Calculated properties

Mo(110) with half a monolayer of O adsorbed at three-fold hollows in a (2×1) pattern, surface Mo atom (bonded to O and 10 Mo, and to O of the adsorbate; 1.1 Å below the adsorbate-free surface's top heavy atom) beside intact adsorbed MeOH, areal coverage of 0.89 per square nanometer | RPBE ΔSCF on r2SCAN+rVV10 geometries | Mo 3d5/2 binding energy (referenced to the Fermi level, calibrated to one measured line) 228.14 eV | Mo 3d5/2 binding energy shift relative to the substrate peak 0.24 eV